Calculated properties

## ZrSnS3Se [No. 156]
PBE+D3(BJ) results
hole effective mass (harmonic mean over directions): 0.310 m₀

## Na6CSe [Pmmm]
DFT (PBEsol) results
average volume per atom: 28 Å^3/atom

## HfWO5 [Pm], +2.25% uniaxial strain along [100]
DFT (PBE) results
average volume per atom: 14 Å^3/atom

## In3PSb2 [I-4m2]
MACE-MPA-0 (machine-learned potential) results
remark: without LO-TO splitting
top zone-centre optical mode: 274 1/cm

## ZrTa2Nb3N6 [No. 8], +0.75% [001] uniaxial strain
DFT (PBEsol) results
average volume per atom: 11 Å^3/atom

## Au2CuSn3 [No. 193], (0001) plane strained biaxially by +1%
DFT (PBEsol) results
theoretical band gap: 0.0 eV

## WSSe, 2D form
HSE06 hybrid DFT results
remark: doubtful
electron affinity χ: 3.1 eV

## rock-salt TiN [No. 225], (110) biaxial strain, ε∥ = +2%, ε⊥ = 0
LDA (VWN) results
theoretical band gap: 0.0 eV
lab value: unstrained TiN (rock-salt (B1), Fm-3m): band gap = 0 eV (a metal, no gap)